Task: estimate the r2SCAN result for ZrNi4P2 (P42/mnm).
Answer: root mean square atomic displacement (Zr, ∥ c, 298 K) 0.064 Å, rms displacement of Zr perpendicular to c at 298 K 0.066 Å, root mean square atomic displacement (Ni, ∥ c, 298 K) 0.069 Å, rms displacement of Ni perpendicular to c at 298 K 0.071 Å, root mean square atomic displacement (P, ∥ c, 298 K) 0.059 Å and rms displacement of P perpendicular to c at 298 K 0.068 Å

Task: estimate the r2SCAN result for monoclinic H1 Na1 O4 Se1 (P21/c, no. 14).
Answer: average phonon frequency of the Na atoms 175 cm-1, average phonon frequency of the H atoms 1632 cm-1, average phonon frequency of the Se atoms 324 cm-1 and average phonon frequency of the O atoms 442 cm-1

Task: estimate the r2SCAN+rVV10 result for C4H8ClLiO2 (P212121).
Answer: frequency of the highest phonon mode 3117 cm-1, phonon band centre 1164 cm-1, Debye temperature from the mean phonon frequency 2233 K, widest phononic band gap 1502 cm-1, zero-point vibrational energy 216.5 meV per atom and specific heat at constant volume at 298 K 1.13 J/(g K)

Task: estimate the HSE06 with spin–orbit coupling result for BaSn2O3 (Imma).
Answer: intrinsic a-axis conductivity per unit relaxation time (σa/τ) at T = 600 K 5.3e-05 ×10¹⁸ per Ω m s, intrinsic a-axis conductivity per unit relaxation time (σa/τ) at T = 900 K 0.0059 ×10¹⁸ per Ω m s, σb/τ (undoped, 600 K) 2.3e-05 ×10¹⁸ per Ω m s, σb/τ (undoped, 900 K) 0.0028 ×10¹⁸ per Ω m s, ratio of c-axis electrical conductivity to relaxation time at 600 K without doping 1.8e-05 ×10¹⁸ per Ω m s and ratio of c-axis electrical conductivity to relaxation time at 900 K without doping 0.0020 ×10¹⁸ per Ω m s